Q: What does RPBE//r2SCAN+rVV10 give for the reaction Hf(dmae)* + 3 F* → Hf vacancy + HfF3(dmae)(g) (dmae = 2-dimethylaminoethoxide) at a top Hf atom (originally bonded to already come out onto the surface, 6.3 Å from its site, and has 6 F) on fluorinated (-111) surface of monoclinic HfO<sub>2</sub> with 18.3 F atoms per nm² (in a rebuilt form of the surface, 1.31 nm² cell) (remark: not checked against measurements; the surface has many rebuilt forms, and lower ones may exist; the surface is metastable, as it has a lower form)?
A: The desorption energy of the etch product is -0.16 eV.

Q: What does rev-vdW-DF2//r2SCAN+rVV10 give for the reaction Hf(C2H5)3* + F* → Hf vacancy + HfF(C2H5)3(g) at a top Hf atom (originally bonded to 6 F) on (100) HfF<sub>4</sub> (1.52 nm² cell) (remark: not checked against measurements)?
A: The desorption energy of the etch product is 1.99 eV.

Q: What does RPBE//r2SCAN+rVV10 give for the reaction AlCl3(py)2* + 3 H* (on O) → Al vacancy holding 3 H + AlCl3(py)2(g) (py = pyridine) at a top Al atom (originally bonded to 3 O) on clean surface of amorphous Al<sub>2</sub>O<sub>3</sub> (1.11 nm² cell) (remark: not checked against measurements; a state may be metastable; crowded by its periodic images; one patch of a glass that a learned potential made)?
A: The desorption energy of the etch product is 0.12 eV.

Task: estimate the HSE06-D3(BJ)//r2SCAN+rVV10 result for the reaction Al(NMe2)3* → Al vacancy + Al(NMe2)3(g) at a top Al atom (originally bonded to 5 F) on α-AlF<sub>3</sub>(01-12) at its fivefold-coordinated site (1.92 nm² cell) (remark: not checked against measurements; a state may be metastable).
Answer: desorption energy of the etch product 4.13 eV

Q: What does RPBE//r2SCAN+rVV10 give for the reaction In(HCOO)2* + F* → In vacancy + InF(HCOO)2(g) at a top In atom (originally bonded to 3 O and 3 F) on fluorinated bixbyite In<sub>2</sub>O<sub>3</sub>(111) with 3.4 F/nm² (1.78 nm² cell) (remark: not checked against measurements; a state may be metastable)?
A: The desorption energy of the etch product is 2.14 eV.

Task: estimate the rev-vdW-DF2//r2SCAN+rVV10 result for the reaction Zn(en)* + 2 F* → Zn vacancy + ZnF2(en)(g) (en = ethylenediamine) at a top Zn atom (originally bonded to 4 F and 1 O) on fluorinated hexagonal wurtzite (P6_3mc) ZnO(10-10) with 11.9 F/nm² (1.34 nm² cell) (remark: not checked against measurements; the surface is metastable, as it has a lower form).
Answer: desorption energy of the etch product 2.59 eV

Task: estimate the r2SCAN+rVV10 result for the reaction Sn(NMe2)* + 3 F* → Sn vacancy + SnF3(NMe2)(g) at a top Sn atom (originally bonded to 6 F) on (001) SnF<sub>4</sub> (1.65 nm² cell) (remark: not checked against measurements).
Answer: desorption energy of the etch product 4.88 eV

Task: estimate the r2SCAN+rVV10 result for the reaction AlH* + 2 F* → Al vacancy + AlHF2(g) at a top Al atom (originally bonded to 4 F and 2 O) on AlOF (amorphous) (in a rebuilt form of the surface, 1.39 nm² cell) (remark: not checked against measurements; one site of one small amorphous model).
Answer: desorption energy of the etch product 5.20 eV

Task: estimate the HSE06-D3(BJ)//r2SCAN+rVV10 result for the reaction GaI2* + F* → Ga vacancy + GaFI2(g) at a top Ga atom (originally bonded to 3 F and 2 O) on β-Ga<sub>2</sub>O<sub>3</sub>(010) slab with a fluorinated surface holding 11.6 F per nm² (1.37 nm² cell) (remark: not checked against measurements; a state may be metastable; the surface is metastable, as it has a lower form).
Answer: desorption energy of the etch product 3.91 eV

Task: estimate the rev-vdW-DF2//r2SCAN+rVV10 result for the reaction Ga(acac)* + 2 F* → Ga vacancy + GaF2(acac)(g) at a top Ga atom (originally bonded to 5 F) on GaF3(01-12) at its fivefold site (2.01 nm² cell) (remark: not checked against measurements).
Answer: desorption energy of the etch product 3.83 eV

Q: What does rev-vdW-DF2//r2SCAN+rVV10 give for the reaction Hf(hfac)* + 3 F* → Hf vacancy + HfF3(hfac)(g) at a top Hf atom (originally bonded to 6 F) on (100) HfF<sub>4</sub> (1.52 nm² cell) (remark: not checked against measurements)?
A: The desorption energy of the etch product is 3.16 eV.

Q: What does RPBE//r2SCAN+rVV10 give for the reaction Zr(CH3)* + 3 F* → Zr vacancy + ZrF3(CH3)(g) at a top Zr atom (originally bonded to 6 F) on (100)-oriented β-ZrF<sub>4</sub> surface (1.54 nm² cell) (remark: not checked against measurements)?
A: The desorption energy of the etch product is 0.47 eV.

Task: estimate the RPBE//r2SCAN+rVV10 result for the reaction Ni(OCH3)* + Cl* → Ni vacancy + NiCl(OCH3)(g) at a top Ni atom (originally bonded to 5 Cl) on (10-14) NiCl<sub>2</sub> (1.44 nm² cell) (remark: not checked against measurements).
Answer: desorption energy of the etch product 1.27 eV

Task: estimate the ωB97M-V//r2SCAN+rVV10 result for the reaction ZrCl2* + 2 F* → Zr vacancy + ZrF2Cl2(g) at a top Zr atom (originally bonded to already come out onto the surface, 6.4 Å from its site, and has 6 F) on fluorinated (-111) surface of monoclinic ZrO<sub>2</sub> with 18.0 F atoms per nm² (in a rebuilt form of the surface, 1.33 nm² cell) (remark: not checked against measurements; the surface has many rebuilt forms, and lower ones may exist; the surface is metastable, as it has a lower form).
Answer: desorption energy of the etch product 2.48 eV

Task: estimate the r2SCAN+rVV10 result for the reaction Mg(OCH3)* + F* → Mg vacancy + MgF(OCH3)(g) at a top Mg atom (originally bonded to 5 F) on MgF2(110) (1.58 nm² cell) (remark: not checked against measurements).
Answer: desorption energy of the etch product 6.22 eV

Task: estimate the r2SCAN+rVV10 result for the reaction La(HCOO)* + 2 F* → La vacancy + LaF2(HCOO)(g) at a top La atom (originally bonded to 9 F) on (0001) LaF<sub>3</sub> (1.33 nm² cell) (remark: not checked against measurements).
Answer: desorption energy of the etch product 6.12 eV

Q: What does r2SCAN+rVV10 give for the reaction Zn(HCOO)* + F* → Zn vacancy + ZnF(HCOO)(g) at a top Zn atom (originally bonded to 5 F) on (110) ZnF<sub>2</sub> (1.65 nm² cell) (remark: not checked against measurements)?
A: The desorption energy of the etch product is 4.47 eV.

Q: What does HSE06-D3(BJ)//r2SCAN+rVV10 give for the reaction Y(HCOO)* + 2 F* → Y vacancy + YF2(HCOO)(g) at a top Y atom (originally bonded to 8 F) on YF3(010) (1.66 nm² cell) (remark: not checked against measurements)?
A: The desorption energy of the etch product is 5.66 eV.